Simulation summary

When MnPd$_4$Al$_5$ [P4/mmm, tetragonal] is calculated with HSE06, the density of states within about 0.2 eV of the Fermi level is 0.263 states/eV per atom, the spin polarisation near the Fermi level is -9.64 % and the largest spin moment on one atom is 3.526 μB.
When the (110) surface of Mg2AuAg [Fm-3m] (11.5 Å film) is calculated with r2SCAN+D3(BJ)-ATM+SOC, the density of states within about 0.2 eV of the Fermi level is 0.332 states/eV per atom.
We ran r2SCAN on the (110) surface of CaLaAuZn [F-43m] (7.7 Å film) and found that its density of states within about 0.2 eV of the Fermi level is 0.892 states/eV per atom.
We ran WC on the (0 1 0) surface of La$_6$NSe$_3$S$_2$ [C2/m, monoclinic] (12.3 Å film) and found that its density of states within about 0.2 eV of the Fermi level is 0.513 states/eV per atom.
We ran r2SCAN on the (10$\bar{1}$0) surface of LuRhSn [P$\bar{6}$2m, hexagonal] (19.5 Å film) and found that its density of states within about 0.2 eV of the Fermi level is 0.592 states/eV per atom.
We ran HISS on MgHf4In5 [P4/mmm] and found that its density of states within about 0.2 eV of the Fermi level is 0.383 states/eV per atom.
We ran HSE12s+SOC on a thin (110)-oriented layer of TiMo$_2$ (about 11 Å thick, with Ta for the outermost Ti) (remark: doubtful) and found that its density of states within about 0.2 eV of the Fermi level is 0.594 states/eV per atom.
We ran PBEsol on a thin (0001)-oriented layer of TaRu$_3$ (about 9 Å thick, with Rh for the outermost Ru) and found that its density of states within about 0.2 eV of the Fermi level is 1.023 states/eV per atom.